Simulation summary

vacancy of O at the 180° domain wall on (11-20) in R3c LiNbO3, wall of Y type, charge +2, defect at (0.875, 0.25, 0.625) in the non-polar parent phase's rhombohedral cell, coverage of one defect per 82 Å² of wall
functional: LDA on r2SCAN+rVV10 geometries
remark: not checked against measurements; uncorrected for its images' field, which can attract the wall
activation energy for the domain wall to step through the defect (easier direction): 0.024 eV
barrier to the wall stepping through the defect in the less favourable direction: 0.045 eV
largest overall uphill energy for the domain wall to get past the defect, easier of the two directions: 0.238 eV
overall barrier to wall passage through the defect, higher-barrier direction: 0.331 eV

vacancy of Li at the 180° domain wall on (11-20) in R3c LiTaO3, wall of Y type, charge -1, defect at (0.25, 0.25, 0.25) in the non-polar parent phase's rhombohedral cell, coverage of one defect per 81 Å² of wall
functional: LDA on r2SCAN+rVV10 geometries
remark: not checked against measurements; uncorrected for its images' field, which can attract the wall
activation energy for the domain wall to step through the defect (easier direction): 0.081 eV
barrier to the wall stepping through the defect in the less favourable direction: 0.108 eV
largest overall uphill energy for the domain wall to get past the defect, easier of the two directions: 0.181 eV
overall barrier to wall passage through the defect, higher-barrier direction: 0.181 eV

substitutional Sc on the Al site with a paired N vacancy at the 180° domain boundary on the (10-10) plane in wurtzite AlN, zigzag inversion domain boundary (IDB*), charge state q = +1, defect at fractional coordinates (0.333, 0.667, 0) and (0.333, 0.667, -0.5) of the non-polar parent cell, one defect per 93 Å² of wall, planar wall motion
functional: LDA on r2SCAN+rVV10 geometries
remark: not checked against measurements; uncorrected for its images' field, which can attract the wall
activation energy for the domain wall to step through the defect (easier direction): 2.874 eV
barrier to the wall stepping through the defect in the less favourable direction: 3.194 eV
largest overall uphill energy for the domain wall to get past the defect, easier of the two directions: 3.281 eV
overall barrier to wall passage through the defect, higher-barrier direction: 3.465 eV

Nb-doped 180° (010) domain wall (Nb on the Hf site) in the polar orthorhombic Pca2_1 phase of HfO2, no sign change of the tetragonal X_2⁻ mode, polar layers in register, net charge +1, defect at fractional position (0, 0, 0) of the nonpolar parent, wall area 53 Å² per defect, wall migration by the shift-inside path (O stays in its cation tetrahedron)
functional: HSE06 on r2SCAN+rVV10 geometries
remark: not checked against measurements; uncorrected for its images' field, which can attract the wall
activation energy for the domain wall to step through the defect (easier direction): 0.329 eV
barrier to the wall stepping through the defect in the less favourable direction: 0.384 eV
largest overall uphill energy for the domain wall to get past the defect, easier of the two directions: 0.507 eV
overall barrier to wall passage through the defect, higher-barrier direction: 0.508 eV

O vacancy at the 180° domain wall on (110) in polar orthorhombic (Pca2₁) Hf0.5Zr0.5O2, with the tetragonal pattern reversed and the polar layers in register, cations ordered in planes that alternate along c, charge +2, defect at (0.25, 0.75, 0.25) of the non-polar parent's cell, 3-fold O site, one defect per 74 Å² of wall, wall moving with oxygen crossing the cation plane
functional: r2SCAN on r2SCAN+rVV10 geometries
remark: not checked against measurements; depends on the cell's width; a lower path may be missing; uncorrected for its images' field, which can attract the wall
activation energy for the domain wall to step through the defect (easier direction): 0.241 eV
barrier to the wall stepping through the defect in the less favourable direction: 1.148 eV
largest overall uphill energy for the domain wall to get past the defect, easier of the two directions: 1.112 eV
overall barrier to wall passage through the defect, higher-barrier direction: 1.148 eV

Zn_Al at the 180° (11-20) domain wall in wurtzite AlN, armchair domain wall, defect charge -1, wall area per defect 107 Å², moving as a flat plane
functional: LDA on r2SCAN+rVV10 geometries
remark: not checked against measurements; uncorrected for its images' field, which can attract the wall
activation energy for the domain wall to step through the defect (easier direction): 1.866 eV
barrier to the wall stepping through the defect in the less favourable direction: 1.866 eV
largest overall uphill energy for the domain wall to get past the defect, easier of the two directions: 2.000 eV
overall barrier to wall passage through the defect, higher-barrier direction: 2.000 eV

Sc in place of Ga paired with O in place of N at the 180° domain wall on (10-10) in wurtzite GaN, the zigzag inversion boundary IDB*, charge +1, defect at (0.333, 0.667, 0) and (0.333, 0.667, -0.5) of the non-polar parent's cell, one defect per 99 Å² of wall, wall moving held flat
functional: PBEsol on r2SCAN+rVV10 geometries
remark: not checked against measurements; uncorrected for its images' field, which can attract the wall
activation energy for the domain wall to step through the defect (easier direction): 3.133 eV
barrier to the wall stepping through the defect in the less favourable direction: 3.209 eV
largest overall uphill energy for the domain wall to get past the defect, easier of the two directions: 3.347 eV
overall barrier to wall passage through the defect, higher-barrier direction: 3.595 eV

Zr-doped 180° (100) domain wall (Zr on the Hf site) in the polar orthorhombic Pca2_1 phase of HfO2, no sign change of the tetragonal X_2⁻ mode, polar layers in register, net charge 0, defect at fractional position (0.5, 0, 0.5) of the nonpolar parent, wall area 51 Å² per defect, wall migration by the shift-inside path (O stays in its cation tetrahedron)
functional: LDA on r2SCAN+rVV10 geometries
remark: not checked against measurements; the fixed cell favours places midway through a step; depends on the cell's width
activation energy for the domain wall to step through the defect (easier direction): 0.301 eV
barrier to the wall stepping through the defect in the less favourable direction: 0.301 eV
largest overall uphill energy for the domain wall to get past the defect, easier of the two directions: 0.319 eV
overall barrier to wall passage through the defect, higher-barrier direction: 0.319 eV